First-principles data

PBEsol on r2SCAN geometries predicts that germanium interstitial in amorphous Ru50Ta50 (largest interstitial voids as initial sites, relaxed, arithmetic mean over sites) (remark: the same calculation in r2SCAN missed its lab check; a learned potential made the glass; single hops understate the barrier to diffusion) has a minimum single-hop barrier of 1.30 eV.
HSE06 on r2SCAN geometries predicts that the Shockley partial of 90° character in AlSb in F-43m, cubic (Burgers vector 1/6⟨112⟩, line along ⟨110⟩, glide plane (111), core structure: glide set, with the single-period reconstruction, dipole array with cores 21 Å apart) (remark: not checked against measurements; the cell has little or no gap, so it may not be converged; an electronic state is unsure) has a total energy per unit length of dislocation line, E_core + Eel + ESF, Al/Sb core average of 0.502 eV/Å.
ωB97M-V//ωB97X-D3(BJ) gives the gas-phase abstraction Ir(acac)(cod) + OH → Ir(CH3C(O)CHC(CH2)O)(cod) + H2O (acac: acetylacetonate, cod: 1,5-cyclooctadiene) (remark: this method missed its lab check on activation energies; part of the path wasn't followed, so the barrier may be higher) an activation enthalpy ΔH‡ at 298 K for the doublet pathway from isolated reactants of -33.0 kJ/mol.
HSE06 on r2SCAN geometries gives a Ga atom (bonded to 4 O at 1.83 to 1.90 Å) in InGaZnO4 (amorphous, low density, 5.53 g/cm³) (defect-free, melt-quenched sample 6) (remark: such values missed their lab check; a learned potential made the glass; the sign means little, as η is near 1) a NQCC C_Q for Ga-71 of -18.3 MHz.
DFT-r2SCAN predicts that wurtzite GaN containing 66.7 at.% scandium relative to total cations (stress-free, Sc32Ga16N48 SQS supercell, one configuration, monodomain) (remark: not checked against measurements) has an e33 of 5.10 C m⁻², an e31 of -0.89 C m⁻², an e15 of -0.03 C m⁻² and a thin-film piezoelectric stress constant e31,f (clamped) of -5.17 C m⁻².
transition-state theory on optB88-vdW//r2SCAN+rVV10 predicts that the reaction [C5H14NSi]* + CoCp2 → C5H5* + [C5H14NSi]Co(C5H5)* (CoCp2 = bis(cyclopentadienyl)cobalt) at a full inhibitor layer of (dimethylamino)trimethylsilane (bound by SiMe3(NMe2) → SiC5H14N* + ½ H2; 2.0 per nm²), less one molecule per cell, on clean Co(0001) (1.47 nm² supercell, gas pressure 10 Pa) (remark: not checked against measurements; from a constrained structure, not a true saddle; with estimated vibrations) has a log10 of the rate constant from the adsorbed state in s⁻¹ at 250 °C of -16.4.
transition-state theory on optB88-vdW//r2SCAN+rVV10 (no better than guessing on published processes) gives the initial uptake of bis(cyclopentadienyl)dihydridomolybdenum after the inhibitor acetylacetone (enol) (100 Pa; a layer with a one-molecule gap in each cell wherever it stays) on bare Mo(110) versus amorphous SiO2 with 4.1 OH per nm² (precursor at 10 Pa) (remark: r2SCAN+rVV10 missed its lab check on sticking probabilities; first steps on ideal surfaces, not a film's selectivity; one patch of a glass that a learned potential made; the limits are for a further step that takes 1 s or no time; the slab has a lower form; this approach missed its lab check on selectivity; uptake on Mo(110) may be too high; uptake on SiO2 may be too high) a lower bound on log10(r_uptake on Mo(110) / r_uptake on SiO2) at 150 °C of -18.5, a lower bound on log10(r_uptake on Mo(110) / r_uptake on SiO2) at 250 °C of -14.8, an orders of magnitude by which uptake on Mo(110) is faster than on SiO2 at 150 °C, upper limit of -15.6 and an orders of magnitude by which uptake on Mo(110) is faster than on SiO2 at 250 °C, upper limit of -12.7.
HISS predicts that vacant O site in amorphous In–Zn oxide (In:Zn = 5:1) (remark: a learned potential made the glass; not checked against measurements) has a sample-to-sample standard deviation of the long-range migration barrier out of the deepest site, charge state +2 of 0.34 eV.
r2SCAN+rVV10 gives an m-HfO2 (010) slab in vacuum (P21/c, 6 cation layers) (double-sided HF adsorption, 2 per side per 26 Å² cell) (remark: not checked against measurements) an average cation Bader charge in cation layer 1 from the surface (averaged over both surfaces) of 2.70 e, an average cation Bader charge in cation layer 2 from the surface (averaged over both surfaces) of 2.65 e and an average cation Bader charge in cation layer 3 from the surface (averaged over both surfaces) of 2.65 e.
DFT-r2SCAN predicts that intergranular diffusion of Ni along the Σ5 (210)[001] symmetrical tilt boundary in fcc Al (remark: this method missed its lab check) has a Ni_Al–V_Al pair migration barrier along [001] of 0.92 eV, a Ni_Al–V_Al pair migration barrier along [1-20] of 1.05 eV, an Em of the Ni interstitial/interstitialcy along [001] of 1.21 eV and an Em of the Ni interstitial/interstitialcy along [1-20] of 1.32 eV.
rev-vdW-DF2 predicts that the surface reaction Mo(NH3)F2(ads) → Mo(NH2)(HF)F(ads) on Mo/N-terminated β-Mo2N(001) has a d(N–H) at the transition state for the bond being cleaved of 1.45 Å, a forming F-H bond distance at the TS of 1.08 Å, an imaginary frequency of the transition state (magnitude, rigid slab) of 279 cm-1, a Bader charge on the adsorbate in the transition state (net) of -0.48 e and a change in forward activation energy on including zero-point energy of -0.12 eV.
r2SCAN+rVV10 predicts that the reaction B(CH3)3(g) → B(CH3)2* + CH3* (dissociative adsorption) at two neighbouring atoms of a step's edge (bare Si and bare Si) on otherwise H-terminated 4H-SiC(000-1) with bilayer steps (2.62 nm² supercell) (remark: not checked against measurements; a structure isn't fully relaxed; its electronic state is in doubt) has an energy of adsorption before reaction, with negative values for bound states of -1.05 eV and a reaction energy ΔE, separated reactants → product of -2.43 eV.
DFT-r2SCAN predicts that an O atom (bonded to 1 In, 1 Ga and 1 Zn; 3.54 Å from the defect) at interstitial H (charge +1; as a hydroxyl; nearest metals Ga at 2.4 Å, Ga at 2.4 Å, In at 2.9 Å, In at 3.1 Å and Ga at 3.1 Å) in a-InGaZnO (In:Ga:Zn = 2:2:1) (remark: such values missed their lab check; a learned potential made the glass) has a ¹⁷O quadrupolar coupling constant C_Q of 5.61 MHz and an electric field gradient asymmetry parameter of 0.87.
DFT-r2SCAN predicts that a single Ru atom inserted into an amorphous SiCN:H network with 21 at.% H (lowest-energy site per supercell, averaged over supercells) (remark: not checked against measurements; the glass is a bond-switching model; charge or spin leaves the guest in some cells; the guest binds to a flaw of the glass in some cells; inside a band) has an ε(+2/+3) − Ev of -0.37 eV.
ωB97M-V/SMD//B3LYP-D4 with 12 explicit outer waters gives the aqueous half-reaction [Cu(S2O3)(H2O)3] + e⁻ ⇌ [Cu(S2O3)(H2O)3]⁻ (ligand, in any protonation state: thiosulfate) (remark: the method's mean absolute error on like measurements is 0.19 V) a standard electrode potential relative to the standard hydrogen electrode (SHE) of 0.36 V.
RPBE ΔSCF on r2SCAN+rVV10 geometries predicts that a Cl atom (bonded to Ta; Cl-Ta 2.27 Å) of intact adsorbed TaCl5 on clean (010)-oriented NiSi surface (Pnma convention, b shorter than a and c) (θ = 0.89 nm⁻²) (remark: its lab check passed, but had no case like this; the thin slab distorts; the surface is metastable, as it has a lower form; at best metastable, as a reacted form is lower) has a Cl 2p3/2 core-level binding energy relative to EF (calibrated against one experimental peak) of 198.94 eV.